{"formula": "B1 cadmium sulfide", "xc": "PBE", "remark": "doubtful: it includes the strain energy of another functional's geometry", "energy relative to the wurtzite structure [meV/atom]": 135.0}
{"formula": "rock-salt ZnO", "sg": "Fm-3m", "xc": "PET-OMat-S (machine-learned potential)", "energy relative to the wurtzite structure [meV/atom]": 151.9}